First-principles data

r²SCAN run on Sc4IrNi2Zn (R-3m) finished: lattice constant a = 4.541 Å, lattice constant c = 22.38 Å
r²SCAN run on La6As2SeS3 (C2/m) finished: lattice constant a = 18.56 Å, lattice constant b = 4.269 Å, lattice constant c = 8.526 Å
r²SCAN run on anti-CdI2-type Ti2O (P-3m1), Mn substituting for Ti, 1 in 18 finished: lattice constant a = 2.947 Å, lattice constant c = 4.827 Å, mean distance from the doped site to its 3 nearest neighbours = 2.324 Å, change in volume per atom = -0.013 %
r²SCAN run on Zn2SiO4-V (Imma), In substituting for Zn (site 2 of 3), 1 in 8 finished: lattice constant a = 5.806 Å, lattice constant b = 11.62 Å, lattice constant c = 8.582 Å, mean distance from the doped site to its 6 nearest neighbours = 2.202 Å, change in volume per atom = 4.640 %
r²SCAN run on Mg2HfPt3 (P-3m1) finished: lattice constant a = 4.559 Å, lattice constant c = 11.09 Å, density = 13.51 g/cm³, mean distance to the nearest neighbour = 2.740 Å, shortest distance between two atoms = 2.695 Å
r²SCAN run on Nb5Mo3 (P4/mmm) finished: lattice constant a = 3.232 Å, lattice constant c = 13.02 Å
r²SCAN run on CaBi2ZrO6 (R3) finished: lattice constant a = 5.932 Å, lattice constant c = 14.88 Å
r²SCAN run on RuPdO4 (Cmmm) finished: lattice constant a = 6.339 Å, lattice constant b = 6.388 Å, lattice constant c = 3.154 Å, density = 7.059 g/cm³, mean distance to the nearest neighbour = 1.933 Å, shortest distance between two atoms = 1.880 Å
r²SCAN+D3(BJ) run on ZrNbSe2Te2 (P2/m), Cl substituting for Te, 1 in 8 finished: lattice constant a = 6.397 Å, lattice constant b = 3.698 Å, lattice constant c = 6.617 Å, mean distance from the doped site to its 3 nearest neighbours = 2.691 Å, change in volume per atom = -0.469 %
r²SCAN run on Au7Bi (Fm-3m) finished: lattice constant a = 8.469 Å
r²SCAN run on InTe (Fm-3m), Ca substituting for In, 1 in 16 finished: lattice constant a = 6.249 Å, mean distance from the doped site to its 6 nearest neighbours = 3.134 Å, change in volume per atom = 0.885 %
r²SCAN run on AlB2-type yttrium diboride (P6/mmm), vanadium incorporated on the Y sublattice, 1 out of 8 finished: lattice constant a = 3.255 Å, lattice constant c = 3.780 Å, mean distance from the doped site to its 12 nearest neighbours = 2.577 Å, change in volume per atom = -4.803 %
HSE run on Pb4SnSSe4 (I4/m) finished: lattice constant a = 9.643 Å, lattice constant c = 6.111 Å, density = 7.572 g/cm³, mean distance to the nearest neighbour = 2.990 Å, shortest distance between two atoms = 2.979 Å
r²SCAN run on W5Mo7 (C2/m), Mn incorporated on the W sublattice (next to 6 Mo and 2 W), 1 out of 15 finished: lattice constant a = 13.38 Å, lattice constant b = 3.152 Å, lattice constant c = 8.920 Å, mean distance from the doped site to its 8 nearest neighbours = 2.737 Å, change in volume per atom = -0.390 %
r²SCAN run on MgZn3Si2O8 (Imm2), Li incorporated on the Mg sublattice, 1 out of 4 finished: lattice constant a = 5.597 Å, lattice constant b = 5.752 Å, lattice constant c = 8.449 Å, mean distance from the doped site to its 4 nearest neighbours = 1.998 Å, change in volume per atom = -0.521 %
r²SCAN run on chalcopyrite zinc tin arsenide, Ag incorporated on the Zn sublattice, 1 out of 8 finished: lattice constant a = 5.863 Å, lattice constant c = 11.85 Å, mean distance from the doped site to its 4 nearest neighbours = 2.542 Å, change in volume per atom = 0.681 %
r²SCAN run on BeAg2SiTe4 (I-4) finished: lattice constant a = 6.260 Å, lattice constant c = 11.46 Å
r²SCAN run on Zr3TiMo2N6 (P-1) finished: lattice constant a = 3.053 Å, lattice constant b = 5.639 Å, lattice constant c = 8.022 Å
r²SCAN run on Mg3V2O8 (magnesium orthovanadate) (Cmce), Hf incorporated on the vanadium sublattice, 1 out of 4 finished: lattice constant a = 6.109 Å, lattice constant b = 11.54 Å, lattice constant c = 8.438 Å, mean distance from the doped site to its 4 nearest neighbours = 1.951 Å, change in volume per atom = 3.969 %
r²SCAN run on Rb2H2SeO2Cl4 (Cmc21), N incorporated on the O sublattice (3-fold site), 1 out of 8 finished: lattice constant a = 10.40 Å, lattice constant b = 9.946 Å, lattice constant c = 9.322 Å
r²SCAN run on Tl2Pt2O7 (Fd-3m), Pb substituting for Tl, 1 in 8 finished: lattice constant a = 10.21 Å, mean distance from the doped site to its 8 nearest neighbours = 2.446 Å, change in volume per atom = 0.778 %
r²SCAN run on MoNiCu2 (P4mm) finished: lattice constant a = 2.594 Å, lattice constant c = 7.259 Å
HSE run on Cs2SnHg2Te4 (C2/m) finished: lattice constant a = 17.40 Å, lattice constant b = 4.737 Å, lattice constant c = 8.947 Å, density = 6.155 g/cm³, mean distance to the nearest neighbour = 3.100 Å, β of the conventional cell = 108.5 °
r²SCAN run on Pt2CuGa (P4/mmm) finished: lattice constant a = 3.966 Å, lattice constant c = 3.550 Å